Computed values

r2SCAN+U gives ordered Ba4.5Ca1.5La2Fe4O15 (P1) an effective density of valence states at 300 K of 1.1e+20 per cm³, a distance to the next valence band of its spin of 0.04 eV and a distance to the valence top of the other spin of 0.12 eV. DFT-r2SCAN predicts that BaMgPd2Zn2 (P-3m1) has a width of hyperbolic range of 0.00 eV and a mean interband ε2 from 800 to 2500 nm of 29. DFT-r2SCAN predicts that AgAuSc2 (P4/mmm) has an interband ε2 (3 eV) of 7.9 and an interband ε2 (5 eV) of 7.0. DFT-r2SCAN gives Ba2Mg4In3Sn (P-4m2) an absorption of a small sphere in water (400 to 700 nm) of 17 μm²/μm³ and an absorption of a small sphere in water (700 to 1350 nm) of 8.4 μm²/μm³. DFT-r2SCAN predicts that BaAu2Zn2In (P-3m1) has a width of hyperbolic range of 1.23 eV and a mean interband ε2 from 800 to 2500 nm of 22. DFT-r2SCAN gives NiPtCuAl (F-43m) a log moment slope with log volume of 10.2 and a hydrostatic bulk modulus of 196 GPa. DFT-r2SCAN predicts that Ge4Pd3SnSr2 (P-4m2) has a theoretical band gap of 0.0 eV. DFT-r2SCAN predicts that AgSnSr2 (P4/mmm) has a field gradient Vzz (Sn) of 17.9 ×10²¹ V/m² and a field gradient's asymmetry (Sn) of 0.00. DFT-HSE06 predicts that C8H11ClCoN3O5P (C2/m) has a theoretical band gap of 3.7 eV. DFT-r2SCAN gives GaPO2S2 (C2) a distance to the next valence band of 1.25 eV. DFT-r2SCAN gives H8Mg7O16P2 (P21/c) a gap slope with pressure of 79.4 meV/GPa, a theoretical gap slope with log volume of -6.92 eV, a theoretical least direct gap slope with log volume of -6.93 eV and a hydrostatic bulk modulus of 87.2 GPa. DFT-r2SCAN predicts that Ge2MnTi2 (P4/mbm) has a colour CIELAB (L*) of 75, a colour CIELAB (a*) of -1, a colour CIELAB (b*) of 3 and a colour CIELAB (C*) of 3.